Calculated properties

At the r²SCAN-D4//ωB97X-D3(BJ) level, the reactant complex of the gas-phase reaction Mo(cyclo[CH2CHCHCHCHCHCH])(CO)2 + B(OH)(OSiH3)2 → MoH(cyclo[CH2CHCHCHCHCHCH])(OB(OSiH3)2)(CO)2 (singlet; second reactant: a molecular model of boron's hydroxyl; surface modeled: silica) (remark: not checked against measurements) shows a H_rel (298 K, separated reactants as zero) of -114.0 kJ/mol.

According to PBE0-D3(BJ)//ωB97X-D3(BJ), an intermediate of the gas-phase ligand exchange Cu(P(CH3)3)Cp + AlH3 → CuH(P(CH3)3) + AlH2Cp (singlet state, after bond formation but before bond cleavage) (remark: not checked against measurements) has a H_rel (298 K, separated reactants as zero) of -116.9 kJ/mol.

According to ωB97M-V//ωB97X-D3(BJ), the precursor complex in the gas-phase ligand metathesis of TaCl₅ with AlH(CH₃)₂ giving TaHCl₄ and Al(CH₃)₂Cl (singlet state) (remark: not checked against measurements) has a H_rel (298 K, separated reactants as zero) of -76.8 kJ/mol.

According to ωB97M-V//ωB97X-D3(BJ), an intermediate of the gas-phase ligand exchange Ru(EtCp)2 + Al(CH3)3 → Ru(EtCp)(CH3) + Al(EtCp)(CH3)2 (singlet state, after bond formation but before bond cleavage) (remark: not checked against measurements) has a H_rel (298 K, separated reactants as zero) of 129.3 kJ/mol.

At the PW6B95-D3(BJ)//ωB97X-D3(BJ) level, an intermediate in the gas-phase ligand-exchange reaction NbBr₅ + AlH₃ → NbHBr₄ + AlH₂Br (singlet state, after bond formation but before bond cleavage) (remark: not checked against measurements) shows a H_rel (298 K, separated reactants as zero) of -138.8 kJ/mol.

At the r²SCAN-D4//ωB97X-D3(BJ) level, the product complex of the gas-phase ligand exchange NbBr5 + Al(CH3)2Cl → NbBr4Cl + Al(CH3)2Br (singlet) (remark: not checked against measurements) shows a H_rel (298 K, separated reactants as zero) of -77.2 kJ/mol.

At the PBE0-D3(BJ)//ωB97X-D3(BJ) level, the pre-reactive complex for the protonolysis reaction MoO₂F₂ + HCOOH → MoO₂(HCOO)F + HF in the gas phase (singlet state) (remark: not checked against measurements) shows a H_rel (298 K, separated reactants as zero) of -60.0 kJ/mol.

At the PBE0-D3(BJ)//ωB97X-D3(BJ) level, the product complex of the gas-phase reaction Hf(CH3)2Cp2 + Si(OH)(OSiH3)3 → Hf(CH3)Cp2(OH) + Si(CH3)(OSiH3)3 (singlet; second reactant: a molecular model of a lone silanol; surface modeled: silica) (remark: not checked against measurements) shows a H_rel (298 K, separated reactants as zero) of -87.8 kJ/mol.

At the r²SCAN-D4//ωB97X-D3(BJ) level, the encounter complex of Pt(CH₃)₂ and HI en route to the oxidative-addition product PtH(CH₃)₂I in the gas phase (singlet state) (remark: not checked against measurements) shows a H_rel (298 K, separated reactants as zero) of -50.7 kJ/mol.

According to PW6B95-D3(BJ)//ωB97X-D3(BJ), the pre-reactive complex in the gas-phase reaction of SiCl₃(CH₂CH₂CH₃) with HOSiH₂OSiH₂OH to give SiCl₂(CH₂CH₂CH₃)(OSiH₂OSiH₂OH) and HCl (singlet; path: proton relay through the neighboring OH; second reactant: a molecular model of a pair of neighbouring silanols; surface modeled: silica) (remark: not checked against measurements) has a H_rel (298 K, separated reactants as zero) of -29.4 kJ/mol.

At the PW6B95-D3(BJ)//ωB97X-D3(BJ) level, the precursor complex in the gas-phase ligand metathesis of SiH(CH₃)₃ with AlH₃ giving SiH₂(CH₃)₂ and AlH₂(CH₃) (singlet state) (remark: not checked against measurements) shows a H_rel (298 K, separated reactants as zero) of -44.5 kJ/mol.

At the ωB97M-V//ωB97X-D3(BJ) level, the gas-phase complex formed between VOCl₃ and N₂H₄ prior to the addition step that gives V(NH₂NH)(OH)Cl₃ (singlet state) (remark: not checked against measurements) shows a H_rel (298 K, separated reactants as zero) of -70.3 kJ/mol.